Calculated properties

Compound; Symmetry; Functional; Remark; Energy of mixing from TiMoSe4 and TiWSe4 in the P-6m2 structure [meV/atom]
Ti₃MoW₂Se₁₂ (titanium molybdenum tungsten selenide); P6̄2m, hexagonal; PET-OMat-S (machine-learned potential); doubtful: it includes the strain energy of another functional's geometry; 0.342
Ti₃Mo₂WSe₁₂ (titanium molybdenum tungsten selenide); P6̄2m, hexagonal; PBE+D3(BJ); -; -0.852